Simulation summary

## V_O+H near the interface of the Hf<sub>0.5</sub>Zr<sub>0.5</sub>O<sub>2</sub>/SiO<sub>2</sub>/Si(001) stack, 0.1 Å into the amorphous SiO2 from interface 2, the first interface of SiO2 with Hf0.5Zr0.5O2
r2SCAN results
remark: one site in one model; not checked against measurements
E<sub>B</sub> for H relative to H_i 2.1 Å into a-SiO<sub>2</sub> (E<sub>F</sub> at Si VBM, E<sub>B</sub> > 0 bound): 1.05 eV
H dissociation energy to an interstitial site 2.1 Å into a-SiO<sub>2</sub>, E<sub>F</sub> at the silicon midgap (positive if bound): 1.05 eV
binding energy of H referenced to interstitial H (2.1 Å into the amorphous SiO<sub>2</sub>), Fermi energy at the CBM of Si, positive = bound: 0.94 eV

## α-cristobalite SiO<sub>2</sub>(101) slab bearing 4.9 single silanols (≡Si-OH) per square nanometer of surface, band of the O-H stretch of hydrogen-bonded OH bonded to Si (one mode per cell) at the reacting site after the step Hf-O-H* + TiCl4 → Hf-O-TiCl3* + HCl (earlier: HfCl4 binds at O-H and loses Cl as HCl, then H2O replaces the grafted group's Cl with OH, releasing HCl (three times)), cell area 1.6 nm²
PBEsol results
remark: the product may have lower forms
d<sub>avg</sub> of the bonds involved in the stretching mode: 0.992 angstrom

## 4H-silicon carbide, Be<sub>Si</sub>–N<sub>C</sub> center, 4H polytype, charge 0, spin 1/2, on the hexagonal site of C and the hexagonal site of Si, about Cs symmetry, nucleus: C with 1 Be at 1.81 Å and 3 Si at 1.85 to 1.87 Å, 3.17 Å from the atom with the most spin, mean of 2 alike
HSE06 results
smallest-magnitude principal component of the carbon-13 HFC tensor: 6.82 MHz
middle principal component of the carbon-13 HFC tensor (ordered by magnitude): 7.17 MHz
largest-magnitude principal value of the ¹³C hyperfine tensor: 27.1 MHz
part of the ¹³C hyperfine constant a<sub>iso</sub> due to core-electron spin polarization: -7.22 MHz

## IrH(CO)<sub>4</sub>* → Ir(CO)<sub>4</sub>* + H* on Ir(111) precovered with 5.8 CO/nm², surface cell area 1.03 nm²
optB88-vdW//rev-vdW-DF2 results
remark: the same calculation in rev-vdW-DF2 missed its lab check on clean surfaces' barriers; the layer rearranges into a higher form than its reference, and a lower one may exist; only an estimate, as no saddle converged
apparent activation energy relative to the gas-phase reactant: -2.12 eV

## bare (111)-oriented Al, band of the Al-Cl stretch of Cl bonded to Al (one mode per cell) at the reacting site before the step MoCl4* → MoCl3* + Cl* (earlier: MoCl5 dissociates at its bond to Cl), cell area 1.1 nm²
PBEsol results
remark: such values missed their lab check in r2SCAN+rVV10
ω<sub>harm</sub>: 425 1/cm

## a shorted capacitor of wurtzite Al0.67Sc0.33N (0001) between Pt(111) electrodes, 8 cation planes thick, ordered alloy with zigzag chains of the rarer cation, fcc Pt strained to fit the film, abrupt single-domain model, polarized from bottom to top, with one added N atom in the bottom electrode, one per 55 Å², neutral cell, planes counted from the interface that the polarization points away from
r2SCAN+rVV10 results
remark: not checked against measurements
Bader charge averaged over the cations in cation plane 1: 2.23 e
Bader charge averaged over the cations in cation plane 2: 2.23 e
Bader charge averaged over the cations in cation plane 3: 2.23 e
Bader charge averaged over the cations in cation plane 4: 2.23 e
Bader charge averaged over the cations in cation plane 5: 2.23 e
Bader charge averaged over the cations in cation plane 6: 2.23 e

## titanium disilicide (TiSi<sub>2</sub>) [Cmcm], Pd<sub>Si</sub>, lowest-energy inequivalent site
optB86b-vdW on r2SCAN geometries results
remark: not checked against measurements
defect formation energy of dissolved Pd, chemical potentials fixed by bulk Pd and bulk Si: -0.62 eV

## amorphous In-Ga-Zn oxide (In:Ga:Zn = 2:1:3), O atom (neighbours Zn at 1.94 Å (which has 4 O), Ga at 2.01 Å (5 O), Zn at 2.12 Å (4 O), In at 2.33 Å (6 O); 3.14 Å from the defect) at an O vacancy (charge +2; the missing O was bonded to 2 Ga and 2 Zn; nearest metals Ga at 1.9 Å, Zn at 2.4 Å, Ga at 2.4 Å, Zn at 2.5 Å and Zn at 3.6 Å)
LAK ΔSCF on r2SCAN geometries results
remark: not checked against measurements; a learned potential made the glass; includes a lasting rearrangement of the glass; without the cell's charged background, about 0.2 eV higher per unit of positive charge
ΔBE(O 1s) relative to the O mean in the defect-free film: 0.35 eV

## Ge [Fd-3m], interstitial N at the Lomer edge dislocation, Burgers vector 1/2⟨110⟩, line along ⟨110⟩, glide plane (001), core structure: 5/7 ring, one defect per 16.1 Å of line
r2SCAN results
remark: the crystal between the cell's cores is strongly sheared
N nearest-neighbour distance at the dislocation core (q = +1): 1.84 angstrom
Löwdin charge on N at the dislocation core in charge state +1: -0.82 e
distance of the lowest-energy site from the dislocation core centre, charge state +1: 6.7 angstrom
excess Voronoi volume of its most stable site in the clean dislocation core, for charge state +1: -1.4 %

## baddeleyite-type hafnium oxide, Sr<sub>Hf</sub>–Ta<sub>Hf</sub> center, charge -2, spin 1/2, about C1 symmetry, nucleus: O with 1 Hf at 1.98 Å, 1 Ta at 2.00 Å and 1 Sr at 2.43 Å, 2.0 Å from the atom with the most spin
r2SCAN on HSE06 geometries results
remark: in a test radical the isotropic part was over 25% off the all-electron value
¹⁷O hyperfine coupling (A<sub>xx</sub> + A<sub>yy</sub> + A<sub>zz</sub>)/3: 1.55 MHz
anisotropic part b of the ¹⁷O hyperfine interaction (A∥ = a<sub>iso</sub> + 2b): -3.18 MHz

## B on Si's site with added H near the interface of pseudomorphic Si0.75Ge0.25 on Si(001), distance from interface 1 into the Si: 7.5 Å
HSE06 results
remark: one site in one model; the passivant doesn't stay bonded at the defect
net spin moment, q = -2: 0.00 μB

## amorphous GeSe<sub>2</sub> network, reaction Se-Se + H2S → Se-SH + H-Se of one molecule with one Se-Se bond, at one 2.35 Å bond picked as typical, with the attacked Se bonded to 1 Se and 1 Ge, and the leaving Se to 1 Se and 1 Ge at an angle of 94° to the bond, in the product
r2SCAN+rVV10 results
remark: a learned potential made the glass
distance of the leaving Se from the Se under attack: 3.73 angstrom
r(Se_attacked–S_molecule): 2.19 angstrom
separation between the incoming molecule's S and the transferred H: 3.09 angstrom
distance between the leaving-group selenium and the transferring hydrogen: 1.48 angstrom